DFT results

α-cristobalite SiO2(101) with 4.9 single silanols per nm², band of the O-H stretch of weakly hydrogen-bonded OH bonded to Si (the higher in wavenumber of 2 such; 2 modes per cell) at the reacting site after the step O-Ru(C5H5)* + HCOOH → O-Ru(O2CH)* + CpH (earlier: RuCp2 binds at O-H and loses Cp as CpH), 1.6 nm² cell
functional: rev-vdW-DF2
remark: not checked against measurements; the product may have lower forms
integrated IR absorption intensity per cell, polarised along the surface normal: 25 km/mol